Simulation summary

formula  space group  theory  result
La₂CuAg  Pmn2₁, orthorhombic  DFT-r2SCAN  n(La 5d) per atom summed over filled states 2.3; occupied La 5d band centre relative to E_F -1.58 eV; n(La 4f) per atom summed over filled states 0.1; occupied La 4f band centre relative to E_F -1.58 eV; n(Cu 3d) per atom summed over filled states 9.7; occupied Cu 3d band centre relative to E_F -3.08 eV
Tl2YBiS4  P2/m  r²SCAN+rVV10  energy separation between the two highest valence bands 1.04 eV
Hf₃Ag₂  I4/mmm, tetragonal  DFT-r2SCAN  average Bader charge of Hf 0.50 e; average Bader charge of Ag -0.75 e
P2-type sodium cobalt oxide  -  r²SCAN+U  n(Co 3d) per atom summed over filled states 7.2; normalized first moment of the occupied Co 3d projected density of states about the VBM -1.94 eV; n(O 2p) per atom summed over filled states 5.1; normalized first moment of the occupied O 2p projected density of states about the VBM -3.14 eV
C₉H₁₂Cu₂N₈O₃  P1̄, triclinic  r²SCAN+rVV10  elastic stiffness constant C11 34.1 GPa; elastic stiffness constant C12 14.7 GPa; elastic stiffness constant C13 12.3 GPa; elastic stiffness constant C22 26.0 GPa; elastic stiffness constant C23 17.7 GPa; elastic stiffness constant C33 31.0 GPa
La₂Ni₄AsP₃  P4̄m2, tetragonal  DFT-r2SCAN  theoretical band gap E_g 0.0 eV
SrLaCu₃  Cmcm, orthorhombic  DFT-r2SCAN  volume-normalized absorption cross section of a small nanosphere in water (400–700 nm) 30 μm²/μm³; volume-normalized absorption cross section of a small nanosphere in water (700–1350 nm) 4.8 μm²/μm³
TiNbMo₂  P4/mmm, tetragonal  DFT-r2SCAN  n(Ti 3d) per atom summed over filled states 2.8; occupied Ti 3d band centre relative to E_F -1.40 eV; n(Nb 4d) per atom summed over filled states 4.2; occupied Nb 4d band centre relative to E_F -2.06 eV; n(Mo 4d) per atom summed over filled states 5.4; occupied Mo 4d band centre relative to E_F -1.81 eV